Simulation summary

HeCoF3 in P4/mbm
functional: r²SCAN+U
theoretical density: 3.57 g/cm3
energy above the lowest-energy combination of other phases: 24 meV per atom

TlOCl in R-3m
functional: r²SCAN+rVV10
theoretical density: 7.53 g/cm3
energy above the lowest-energy combination of other phases: -2 meV per atom
cohesive energy (E_coh): 3.06 eV per atom

KAuBr4 in P21/c
functional: r²SCAN+rVV10
theoretical density: 4.94 g/cm3
energy above the lowest-energy combination of other phases: -35 meV per atom
cohesive energy (E_coh): 2.61 eV per atom

Y3AsTe2Cl2 in Cmmm
functional: r2SCAN
theoretical density: 4.48 g/cm3
energy above the lowest-energy combination of other phases: 42 meV per atom
cohesive energy (E_coh): 4.79 eV per atom

LiMn2O4 in I41/amd
functional: r2SCAN
theoretical density: 4.29 g/cm3
cohesive energy (E_coh): 4.88 eV per atom
measured: LiMn2O4 (spinel, Fd-3m): density 4.28 g/cm³ (theoretical (fully dense) value)

Bi2AlTe2BrCl4 in C2/c
functional: r²SCAN+D4
theoretical density: 5.06 g/cm3
energy above the lowest-energy combination of other phases: 1 meV per atom

BiBr3 in C2/m
functional: vdW-DF-cx
theoretical density: 5.18 g/cm3
energy above the lowest-energy combination of other phases: -291 meV per atom
measured: BiBr3 (P21/c): density 5720 kg/m³ (298 K)

Rb2SnBr6 in P4/mnc
functional: PBE
theoretical density: 3.81 g/cm3
energy above the lowest-energy combination of other phases: -49 meV per atom
cohesive energy (E_coh): 2.66 eV per atom

VO in C2/m
functional: r2SCAN
theoretical density: 5.70 g/cm3
energy above the lowest-energy combination of other phases: 37 meV per atom
cohesive energy (E_coh): 5.96 eV per atom
measured: VO (cubic, Fm-3m): cohesive energy 6.1555 eV per atom (0 K); VO (rock salt, Fm-3m): density 5.55 g/cm³ (298.15 K, highly defective lattice, about 15% below X-ray density, pyknometry)

MgNi2O4 in I41/amd
functional: r2SCAN
theoretical density: 4.93 g/cm3
cohesive energy (E_coh): 4.81 eV per atom
Fermi-level density of states: 0.03 per eV per atom

orthorhombic perovskite NaMgH3
functional: PBE
theoretical density: 1.49 g/cm3
energy above the lowest-energy combination of other phases: -22 meV per atom
cohesive energy (E_coh): 2.09 eV per atom

CsPb3O6 in P-31m
functional: r2SCAN
theoretical density: 6.27 g/cm3
energy above the lowest-energy combination of other phases: 37 meV per atom
cohesive energy (E_coh): 3.70 eV per atom
Fermi-level density of states: 0.13 per eV per atom

CrV4N5 in P-6m2
functional: PBE
theoretical density: 6.37 g/cm3
energy above the lowest-energy combination of other phases: 15 meV per atom
cohesive energy (E_coh): 6.23 eV per atom
Fermi-level density of states: 0.26 per eV per atom

eta-AuSn4 in Ccce
functional: r2SCAN
theoretical density: 8.75 g/cm3
energy above the lowest-energy combination of other phases: 80 meV per atom
cohesive energy (E_coh): 3.27 eV per atom
Fermi-level density of states: 0.43 per eV per atom
measured: AuSn4 (η, PtSn4 type, Aea2): density 9.2 g/cm³

Ta3PdH3 in P4/mmm
functional: PBE
theoretical density: 14.40 g/cm3
energy above the lowest-energy combination of other phases: 54 meV per atom
cohesive energy (E_coh): 5.14 eV per atom
Fermi-level density of states: 0.32 per eV per atom

YbO in Fm-3m
functional: PBE
theoretical density: 11.23 g/cm3
cohesive energy (E_coh): 5.24 eV per atom
Fermi-level density of states: 0.59 per eV per atom